bulk InF3 [R-3c], etch reaction InF3(s) + 2 CF3COOH(g) → InF(CF3COO)2(g) + 2 HF(g) by rev-vdW-DF2//r2SCAN+rVV10 (remark: only r2SCAN+rVV10 has a lab check's verdict) => overall reaction energy per atom removed 2.11 eV
CHCOH(ads) → CHCO(ads) + H(ads) on the Rh(100) surface by harmonic transition-state theory on optB88-vdW//rev-vdW-DF2 (remark: the same calculation in rev-vdW-DF2 missed its lab check on barriers) => log10 of the forward rate constant in s⁻¹ (200 °C) 3.8, log10 of the forward rate constant in s⁻¹ (300 °C) 5.5, log10 of the forward rate constant in s⁻¹ (400 °C) 6.7, log10 of the backward rate constant in s⁻¹ (300 °C, per site at unit coverages) 4.4, log10 of the reaction probability per collision from the gas (300 °C) 0.0
gaseous SbOCl2, name: dichlorooxoantimony by binary-encounter-Bethe (BEB) theory on G0W0 levels//ωB97X-D3(BJ) (remark: not checked against measurements) => total electron-impact ionization cross section at 12 eV 0.135 Å², total electron-impact ionization cross section at 15 eV 1.64 Å², total electron-impact ionization cross section at 20 eV 4.61 Å², total electron-impact ionization cross section at 30 eV 8.54 Å², total electron-impact ionization cross section at 50 eV 11.6 Å², total electron-impact ionization cross section at 70 eV 12.2 Å²
amorphous InZnO_x (In/Zn = 2/1), O atom (bonded to 3 In; 2.58 Å from the defect) at interstitial H (charge -1; as H on metal; nearest metals Zn at 1.6 Å, Zn at 1.8 Å, Zn at 2.9 Å, In at 2.9 Å and In at 3.1 Å) by HSE06 on r2SCAN geometries (remark: such values missed their lab check; a learned potential made the glass; usually not the lowest form at this charge) => quadrupole coupling C_Q of ¹⁷O 6.63 MHz
amorphous In-Ga-Zn oxide (In:Ga:Zn = 5:1:3), Zn atom (bonded to 4 O; 2.02 Å from the defect) at an O vacancy (charge +2; the missing O was bonded to 2 In and 2 Zn; nearest metals Zn at 1.8 Å, Zn at 2.0 Å, In at 2.4 Å, In at 2.4 Å and Ga at 3.1 Å) by r2SCAN meta-GGA (remark: such values missed their lab check; a learned potential made the glass; includes a lasting rearrangement of the glass; the sign means little, as η is near 1) => quadrupole coupling C_Q of ⁶⁷Zn 15.0 MHz, field-gradient asymmetry η 0.91
amorphous In-Ga-Zn oxide (In:Ga:Zn = 5:1:6), Zn atom (neighbours O at 1.99, 2.01 and 2.12 Å; H at 1.87 Å; nearest metal Zn at 2.64 Å; 1.87 Å from the defect) at an O vacancy with one H 2.1 Å away (charge -1; as H on metal; the missing O was bonded to 2 In and 2 Zn; the metals nearest to the vacant site are In at 1.4 Å, Zn at 2.2 Å, Zn at 2.6 Å, Zn at 2.7 Å and In at 2.7 Å) by LAK ΔSCF on r2SCAN geometries (remark: not checked against measurements; a learned potential made the glass; the structure isn't a minimum in HSE06; it may ionize in a larger cell; metals trap two of the electrons, and in HSE06 such forms are almost never as stable as charge +1; without the cell's charged background, about 0.2 eV higher per unit of positive charge) => core-level Zn 2p binding-energy shift (relative to its element's mean in the defect-free film) 0.16 eV
zinc-blende SiGe [F-43m], Ag on Si's site, an ordered alloy, charge 0, spin 1/2, about Cs symmetry, nucleus: Si with 4 Ge at 2.37 to 2.41 Å, 2.37 Å from the atom with the most spin, mean of 2 alike by PBEsol on HSE06 geometries (remark: not the lowest state that a search found; not HSE06's ground state; may be spin-contaminated; sensitive to the k-mesh; rough, as it's sensitive to the k-mesh; the isotropic part lacks core polarization) => isotropic ²⁹Si hyperfine coupling a -7.52 MHz, axial ²⁹Si hyperfine coupling b (A∥ = a + 2b) -3.71 MHz
TiN [Fm-3m], dissolved Cr, rich limits set by the pure elements or spontaneous vacancies, ignoring other compounds by optB86b-vdW on r2SCAN geometries (remark: not checked against measurements) => equilibrium activation energy of diffusion as an interstitial, from its most stable site (Ti-rich) 6.08 eV, equilibrium activation energy of diffusion as an interstitial, from its most stable site (N-rich) 8.59 eV